Computed values

[PBEsol] α-cristobalite SiO2(101) surface with 4.9 single silanol groups per nm², band of the bend of OH bonded to Si (the higher in wavenumber of 2 such; one mode per cell) at the reacting site after the step O-Hf(C5H5)(OH)2* + H2O → O-Hf(OH)3* + CpH (earlier: HfCp(NMe2)3 binds at O-H and loses NMe2 as HNMe2, then H2O replaces the grafted group's NMe2 with OH, releasing HNMe2 (twice)), in-plane cell area of 1.6 nm² (remark: such values missed their lab check in r2SCAN+rVV10; the product may have lower forms): band position (harmonic approximation) = 1133 cm-1
[r2SCAN+rVV10] (-111) facet of monoclinic HfO2 hydroxylated to 2.3 terminal and 2.3 bridging OH sites per nm², band of the O-H stretch of hydrogen-bonded OH bonded to two Hf (the 2nd highest in wavenumber of 3 such; one mode per cell) at the reacting site after the step O-H* + TaCl5 → O-TaCl4* + HCl, in-plane cell area of 1.3 nm² (remark: such values missed their lab check in r2SCAN+rVV10; the product may have lower forms): band position (harmonic approximation) = 3326 cm-1, harmonic frequency with H replaced by D = 2423 cm-1
[PBEsol] Ru(0001) with no preadsorbed species, band of the antisymmetric W-F stretch of F bonded to Ru and W (one mode per cell) at the reacting site after the step WF5* → WF4* + F* (earlier: WF6 dissociates at its bond to F), in-plane cell area of 1.0 nm² (remark: such values missed their lab check in r2SCAN+rVV10; the product may have lower forms): band position (harmonic approximation) = 508 cm-1
[r²SCAN] hexagonal gallium(III) nitride, Be(Ga)-Si(Ga), charge 0, Cs symmetry, local vibrational mode: the 5th highest of 9, in a phonon gap (remark: its lab check passed, but had no case like this): harmonic wavenumber ν̃ = 475 cm-1
[r2SCAN+rVV10] clean p(2×2)-reconstructed Si(100) surface with asymmetric dimers, band of the Hf-N stretch of N bonded to two C and Hf (mixed with the symmetric Hf-C stretch of CH bonded to two C and Hf; the lower in wavenumber of 2 such; one mode per cell) at the reacting site after the step HfCp(NMe2)3 → Hf(C5H5)(NMe2)2* + NMe2*, in-plane cell area of 1.2 nm² (remark: the product may have lower forms): band position (harmonic approximation) = 302 cm-1, harmonic frequency with H replaced by D = 275 cm-1